First-principles data

alpha-Al2O3 [R-3c], interstitial Co, charge +1, spin 1, about S6 symmetry, nucleus: O with 4 Al at 1.88 to 2.03 Å and 1 Co at 2.05 Å, 2.05 Å from the atom with the most spin, mean of 6 alike | r2SCAN on HSE06 geometries | quadrupole coupling eQVzz/h of ¹⁷O: 1.68 MHz | net spin on the atom (in its Voronoi cell): 0.034 electrons
α-cristobalite SiO2(101) with 4.9 single silanols per nm², C atom (in C6H18MoN3; bonded to 3 H and N; one of 6 alike) of the adsorbed product of the step O-H* + Mo(NMe2)4 → O-Mo(NMe2)3* + HNMe2, coverage 0.61 per nm² | r2SCAN ΔSCF on r2SCAN+rVV10 geometries (remark: its lab check passed, but had no case like this; the product may have lower forms) | core-level C 1s binding energy (from the vacuum level of the adsorbate-free surface, calibrated to one measured line): 290.95 eV